RuAl2 (space group I4/mmm, no. 139), (110) surface, film thickness 8.9 Å; LDA (remark: doubtful: it includes the strain energy of another functional's geometry); surface energy per unit area 2.2 J m-2
Al3PAsSb (space group P3m1, no. 156), substitutional Se on the P site (Se(P)), substitution level 1/4; PET-OMat-S+D3(BJ) (machine-learned potential); ΔE_sub 0.2 eV
VSnO4 (space group Cmmm, no. 65), (100) surface, film thickness 13.0 Å; PW91; highest spin moment of any atom 1.051 Bohr magnetons
zinc blende BN, (110) surface, film thickness 6.4 Å; HSE06@PBE; ionization potential (IP) 7.5 eV
TaNbS3Se (space group P3m1, no. 156), substitutional Sc on the Ta site (Sc(Ta)), substitution level 1/4; LDA (remark: doubtful: it includes the strain energy of another functional's geometry); ΔE_sub -0.5 eV
beta-Nb2N (space group P-31m); PET-MAD-S 1.6 (machine-learned potential); average volume per atom 14 Å³ per atom
SnGeO4 (space group Cmmm, no. 65), (100) surface, film thickness 9.8 Å; LDA; ionization potential (IP) 8.2 eV
Pb2HfTiO6 (space group P4mm, no. 99); PBE; unit-cell parameter a 5.678 Å; unit-cell edge length c 4.353 Å
InAl4P3As2 (space group Imm2, no. 44), (100) surface, film thickness 6.0 Å; PBEsol; surface energy per unit area 0.9 J m-2
Ti4Mn2BeOs (space group P4/mmm, no. 123); PBEsol (remark: doubtful: it includes the strain energy of another functional's geometry); mixing energy relative to Ti2MnOs and Ti2MnBe in the Fm-3m structure 20.35 meV atom⁻¹
NaBaBi (space group P-62m, no. 189), (10-10) surface, film thickness 7.4 Å; HSE06@PBE; E_vac − E_CBM 2.4 eV
A-type Lu2O3, (0001) surface, film thickness 11.4 Å; PBEsol; E_vac − E_CBM 2.9 eV; vs experiment: Lu2O3 (Ia-3): electron affinity 2 eV